Computed values

crystal; case; theory; remark; result
bare anatase TiO2(101); "surface Ti atom (bonded to 5 O, and to O of the adsorbate; 0.7 Å below the adsorbate-free surface's top heavy atom) beside intact adsorbed EtCOOH, coverage 0.86 per nm²"; r2SCAN ΔSCF on r2SCAN+rVV10 geometries; less sure for a transition metal in a compound; "ΔBE(Ti 2p3/2) vs. the substrate peak 0.13 eV; initial-state part of BE(Ti 2p3/2) − BE(substrate Ti 2p3/2) -0.05 eV; final-state (screening) contribution to the Ti 2p3/2 binding energy shift from the substrate line 0.18 eV"
NH-terminated TiN(111) (1 ML of NH on the sites of the next N layer); "surface Ti atom (bonded to 3 N, and to 2 Cl of the adsorbate; 1.0 Å above the adsorbate-free surface's top heavy atom) beside reacted Cl2 (split into 2 × Cl (on Ti)), adsorption density 1.08 nm⁻²"; RPBE ΔSCF on r2SCAN+rVV10 geometries; "its lab check passed, but had no case like this; an idealized termination; other products may be lower"; ΔBE(Ti 2p3/2) vs. the substrate peak 0.98 eV